HSE06-D3(BJ)//r2SCAN+rVV10 run on α-cristobalite SiO2(101) with 4.9 single silanols per nm², reaction O-H* + ZrCp(NMe2)3 → O-Zr(NMe2)3* + CpH (first ligand exchange), 1.63 nm² cell (remark: not checked against measurements) finished: E_ads before reaction (negative = bound) = -1.14 eV, reaction energy from separated reactants to separated products at the most favorable site found = -1.02 eV